Q: What does r2SCAN meta-GGA give for MoRu3 (P-6m2)?
A: The rms displacement along one axis at 298 K (Mo) is 0.065 Å and the rms displacement along one axis at 298 K (Ru) is 0.055 Å.

Task: estimate the r2SCAN meta-GGA result for BiGaO3 (Pmc21).
Answer: rms displacement along one axis at 298 K (Bi) 0.083 Å, rms displacement along one axis at 298 K (Ga) 0.069 Å and rms displacement along one axis at 298 K (O) 0.084 Å

Task: estimate the r2SCAN meta-GGA result for Ge2O6SnZn (C2/c).
Answer: rms displacement along one axis at 298 K (Zn) 0.122 Å, rms displacement along one axis at 298 K (Sn) 0.107 Å, rms displacement along one axis at 298 K (Ge) 0.088 Å and rms displacement along one axis at 298 K (O) 0.129 Å

Task: estimate the r2SCAN meta-GGA result for eta carbide (Fe2C).
Answer: rms displacement along one axis at 298 K (Fe) 0.065 Å and rms displacement along one axis at 298 K (C) 0.069 Å